First-principles data

We ran RPBE on a sheet of HgGeTe2 (ε_biax = -1.2% in plane) and found that its total energy per atom referenced to zero strain is 2.406 meV atom⁻¹ and its mean normal membrane stress (tension positive) is -0.628 N/m.
We ran CHGNet 0.3.0 (machine-learned potential) on half-Heusler ZrCoBi (+4.5% equibiaxial strain in (110)) and found that its total energy per atom referenced to zero strain is 14.91 meV atom⁻¹ and its average in-plane stress (σ_xx + σ_yy)/2 (tensile > 0) is 2.373 GPa.
When rutile SnO2 (P42/mnm) (-3% biaxial strain in the (001) plane) is calculated with PET-OMat-S (machine-learned potential), the total energy per atom referenced to zero strain is 19.66 meV atom⁻¹ and the average in-plane stress (σ_xx + σ_yy)/2 (tensile > 0) is -8.648 GPa.
When ScAlN2 (P3m1) (+2.4% uniaxial strain along [11-20]) is calculated with PBE, the total energy per atom referenced to zero strain is 3.676 meV atom⁻¹ and the longitudinal stress in uniaxial tension (+) or compression (−) is 3.859 GPa.